Simulation summary

DFT (r2SCAN) gives a sodium-on-tin substitution (Na_Sn) in SnZn2O4 [P4122] (remark: this charge state isn't settled) a Bader charge of the Na atom (defect charge +2) of 0.87 e, a Bader charge of the Na atom (defect charge 0) of 0.86 e, a Bader charge of the Na atom (defect charge -1) of 0.85 e, a Bader charge of the Na atom (defect charge -2) of 0.85 e and a Bader charge of the Na atom (defect charge -3) of 0.85 e.
DFT (r2SCAN) predicts that a sodium-on-germanium substitution (Na_Ge) in zinc-blende Ge0.5Si0.5 (remark: this charge state isn't settled) has a Bader charge of the Na atom (defect charge +1) of 0.80 e.